GGA-PBEsol gives AgCu₂Au₂Ni₄ (Cm) a near-Fermi-level density of states (DOS, window half-width ≈ 0.4 eV) of 1.268 states/eV per atom, a spin polarisation near the Fermi level of -23.41 %, a maximum spin magnetic moment on a single atom of 0.279 Bohr magnetons and an energy of mixing ΔE_mix (reference states: Ni₄Au₂Ag₃ and Ni₄Au₂Cu₃, both in space group C2/m) of 10.69 meV atom⁻¹.
HSE predicts that Co on the Ca site in Cu₂CaO₃ (Pmmn) (1 in 8) (remark: doubtful: the cell isn't fully relaxed) has a near-Fermi-level density of states (DOS, window half-width ≈ 0.4 eV) of 0.000 states/eV per atom, a net spin magnetic moment per cell of 5 Bohr magnetons and a maximum spin magnetic moment on a single atom of 2.633 Bohr magnetons.
GGA-PBEsol predicts that a neutral Sn-on-Ag antisite (10-fold site) in Ag12In6Sn (R-3) (38-atom cell) has a near-Fermi-level density of states (DOS, window half-width ≈ 0.4 eV) of 0.294 states/eV per atom.
mBEEF predicts that a neutral Ir vacancy defect (site 1 of 2) in Ir₃Cr (Pmmn) (32-atom cell) has a near-Fermi-level density of states (DOS, window half-width ≈ 0.4 eV) of 0.832 states/eV per atom, a spin polarisation near the Fermi level of 18.52 %, a net spin magnetic moment per cell of 7.384 Bohr magnetons and a maximum spin magnetic moment on a single atom of 2.079 Bohr magnetons.
LDA predicts that InPd₃ (Pm3̄m) has a near-Fermi-level density of states (DOS, window half-width ≈ 0.4 eV) of 0.777 states/eV per atom.
r²SCAN gives a neutral Sn vacancy defect in CaLa₂CSn (P4/mmm) (30-atom cell) a near-Fermi-level density of states (DOS, window half-width ≈ 0.4 eV) of 0.388 states/eV per atom.
GGA-PBEsol gives Cd on the In site (next to 6 Pd) in In₂Pd₃PtY₂ (P3m1) (1 in 8) a near-Fermi-level density of states (DOS, window half-width ≈ 0.4 eV) of 0.528 states/eV per atom.
rVV10 gives TaS₂ (tantalum(IV) sulfide) (C2/m) a near-Fermi-level density of states (DOS, window half-width ≈ 0.4 eV) of 0.488 states/eV per atom.
HSE gives a neutral Pd vacancy defect in Pd₂Pt₃Ba₈ (C2/m) (26-atom cell) a near-Fermi-level density of states (DOS, window half-width ≈ 0.4 eV) of 0.468 states/eV per atom.
r²SCAN+D3(BJ)-ATM gives VTi₅C₃ (Cmmm) a near-Fermi-level density of states (DOS, window half-width ≈ 0.4 eV) of 0.587 states/eV per atom.
HSE predicts that a neutral Ga vacancy defect (site 1 of 3) in Ga₄AuRh₃La₂ (P4̄m2) (30-atom cell) has a near-Fermi-level density of states (DOS, window half-width ≈ 0.4 eV) of 0.507 states/eV per atom.
r²SCAN predicts that a neutral Al vacancy defect in Al₂CuPt₂ (P4/mbm) (30-atom cell) has a near-Fermi-level density of states (DOS, window half-width ≈ 0.4 eV) of 0.245 states/eV per atom.
r²SCAN gives Hf substituting for Ta (12-fold site) in Ta3B2 (P4/mbm) (1 in 24) (remark: doubtful: the average over energy may be far from the value at the Fermi level itself, and can even change the other way) a near-Fermi-level density of states (DOS, window half-width ≈ 0.4 eV) of 0.287 states/eV per atom.
rev-vdW-DF2 predicts that MoTiW₂S₈ (Pmm2) has a near-Fermi-level density of states (DOS, window half-width ≈ 0.4 eV) of 0.301 states/eV per atom.
GGA-PBEsol gives a neutral Al-on-Ti antisite in Al₆CrTi (P4/mmm) (32-atom cell) a near-Fermi-level density of states (DOS, window half-width ≈ 0.4 eV) of 0.465 states/eV per atom, a spin polarisation near the Fermi level of 11.37 %, a net spin magnetic moment per cell of 6.405 Bohr magnetons and a maximum spin magnetic moment on a single atom of 1.820 Bohr magnetons.
optB86b-vdW gives Ni on the Nb site in 2H-niobium disulphide (1 in 8) (remark: doubtful: the cells may differ in a second way, such as a distortion that only some of them made, so their differences needn't come from the stated change) a near-Fermi-level density of states (DOS, window half-width ≈ 0.4 eV) of 0.561 states/eV per atom.
rVV10 predicts that vanadium on the Hf site (site 2 of 3) in TaZrHf₃S₁₀ (P3m1) (1 in 9) has a near-Fermi-level density of states (DOS, window half-width ≈ 0.4 eV) of 0.249 states/eV per atom, a spin polarisation near the Fermi level of 31.28 %, a net spin magnetic moment per cell of 1.204 Bohr magnetons and a maximum spin magnetic moment on a single atom of 1.192 Bohr magnetons.
mBEEF predicts that W₆Ta₅Hf (C2/m) has a near-Fermi-level density of states (DOS, window half-width ≈ 0.4 eV) of 0.876 states/eV per atom.
vdW-DF-cx predicts that Sc5Pd2As (Fmmm) has a near-Fermi-level density of states (DOS, window half-width ≈ 0.4 eV) of 0.970 states/eV per atom.
r²SCAN+rVV10 gives CoRhLa₆ (R3̄) a near-Fermi-level density of states (DOS, window half-width ≈ 0.4 eV) of 1.098 states/eV per atom.
r²SCAN predicts that FePd2Ni5 (Pbam) has a near-Fermi-level density of states (DOS, window half-width ≈ 0.4 eV) of 0.873 states/eV per atom, a spin polarisation near the Fermi level of -68.40 % and a maximum spin magnetic moment on a single atom of 3.316 Bohr magnetons.
GGA-PBEsol gives a neutral Sn-on-Si antisite (3-fold site) in GeSi₂C₂Sn (P6₃mc) (36-atom cell) a near-Fermi-level density of states (DOS, window half-width ≈ 0.4 eV) of 0.161 states/eV per atom.
r²SCAN predicts that Rh₃Y₂Si (P6₃/mmc) has a near-Fermi-level density of states (DOS, window half-width ≈ 0.4 eV) of 0.488 states/eV per atom.
GGA-PBEsol gives In on the Al site in Al₂Ni₃Sr (P6/mmm) (1 in 12) a near-Fermi-level density of states (DOS, window half-width ≈ 0.4 eV) of 0.454 states/eV per atom.